OH-terminated amorphous SiO$_2$ (4.1 OH nm⁻²), band of the bend of OH bonded to Hf and Si (the lower in wavenumber of 2 such; one mode per cell) at the reacting site before the step (O)2HfCl2* + H2O → (O)2HfCl(OH)* + HCl (earlier: HfCl4 binds at O-H and loses Cl as HCl, then the grafted group loses Cl as HCl to another O-H), 1.5 nm² cell; GGA-PBEsol (remark: not checked against measurements; one small patch, and a learned potential made the glass; less sure, as it couples to atoms that were held; rough, from few k-points); infrared intensity per cell, sum of the two in-plane polarizations: 39 km/mol
Cl/Si(001)-(2×1) (fully covered apart from the reacting sites), band of the antisymmetric Si-Cl stretch of Cl bonded to Si (one mode per cell) at the reacting site after the step SiHCl3(g) → SiHCl2* + Cl* (at the two atoms of one dimer (bare Si and bare Si)), 2.4 nm² cell; GGA-PBEsol (remark: not checked against measurements; the product may have lower forms; rough, from few k-points); infrared intensity per cell, sum of the two in-plane polarizations: 180 km/mol
OH-terminated amorphous InGaZnO$_4$ (6.9 OH nm⁻²), band of the rock of CH2 bonded to C and N (mixed with the rock of CH3 bonded to C; the lower in wavenumber of 2 such; 2 modes per cell) at the reacting site before the step O-SiH2(NEt2)* + H2O → O-SiH2(OH)* + HNEt2 (earlier: SiH2(NEt2)2 binds at O-H and loses NEt2 as HNEt2), 1.2 nm² cell; rev-vdW-DF2 (remark: not checked against measurements; one small patch, and a learned potential made the glass); per-cell infrared absorption intensity for light polarized normal to the surface: 0.8 km/mol
amorphous Si$_3$N$_4$ with 4.3 NH$_2$/nm² and 4.3 NH/nm², band of the rock of NH2 bonded to Si (mixed with the motion of the slab's own bonds; the higher in wavenumber of 2 such; one mode per cell) at the reacting site before the step N-H* + HfCl4 → N-HfCl3* + HCl, 1.2 nm² cell; GGA-PBEsol (remark: not checked against measurements; one small patch, and a learned potential made the glass; rough, from few k-points); infrared intensity per cell, sum of the two in-plane polarizations: 21 km/mol